Q: What does DFT (r2SCAN) give for a neutral Pt-on-Zr antisite (14-fold site) in Zr4PtCu (P4/mmm) (24-atom cell, from the pure elements)?
A: The E_f is -0.2 eV.

Q: What does DFT-PBEsol give for the Al_Si defect in As2CdSi (P-4m2, no. 115) (1 out of 8)?
A: The substitutional energy is -0.8 eV.

Task: estimate the DFT-PBEsol result for a (1 0 1) slab of BaGd2O5Pd (P4/mbm, no. 127) (slab thickness = 8.7 Å).
Answer: computed band gap 0.7 eV

Task: estimate the r²SCAN+D4 result for I substituting for Cl in N5S5Cl (C2/c) (1 in 4) (remark: doubtful: it includes the strain energy of another functional's geometry).
Answer: substitutional energy 0.6 eV

Task: estimate the optB88-vdW result for Sr substituting for Ca in CaPtAs (P-6m2) (12.5% Sr) (remark: doubtful).
Answer: DOS within ~0.4 eV of E_F 0.456 states/eV per atom

Task: estimate the DFT (LDA) result for the V_Te⁰ defect (next to 1 Mg and 3 Zn) in MgS2Te2Zn3 (Pm, no. 6) (vs. pure elements, 32 atoms/cell) (remark: doubtful: it includes the strain energy of another functional's geometry).
Answer: E_f 2.9 eV

Task: estimate the DFT-PBEsol result for a (0 1 0) slab of F4LiV (Cmmm, no. 65) (slab thickness = 10.0 Å).
Answer: mean NN distance 1.932 angstrom, film thickness t from the outermost nuclear positions 9.235 angstrom and smallest interatomic separation 1.885 angstrom

Q: What does SevenNet-l3i5 (machine-learned potential) give for Al5PRu6 (Immm, no. 71)?
A: The lowest zone-center optical phonon frequency (negative if imaginary) is 66.25 1/cm.

Q: What does DFT (LDA) give for a (0 1 0) slab of Hg3SSe2 (Cc, no. 9) (slab thickness = 12.8 Å)?
A: The conduction band minimum below the vacuum level is 5.1 eV.

Q: What does DFT (r2SCAN) give for the F_i⁰ defect in Mg2S3TeZn2 (P3m1, no. 156) (32 atoms/cell)?
A: The max. displacement of host atoms is 0.379 angstrom.

Task: estimate the hybrid DFT (HSE06) result for the O_N defect in CNTa2 (Cmc2_1, no. 36) (1 out of 8).
Answer: DOS within ~0.4 eV of E_F 0.406 states/eV per atom

Q: What does rVV10 give for FeN2 (Pnnm, no. 58)?
A: The net magnetization is 0.0 Bohr magnetons per atom.